| compound | system | functional | As–O(ligand) WBI | lowest arsenic–oxido Wiberg bond order | As–O(oxo) Wiberg bond order (max.) |
|---|---|---|---|---|---|
| [AsO3(H3SiO4)]²⁻(aq) | tetrahedral, singlet, ligand bound by 1 O, protonated at O ×3; ligand, in any protonation state: silicate | ωB97M-V/SMD//B3LYP-D4 with no outer waters | 0.56 | 0.98 | 1.08 |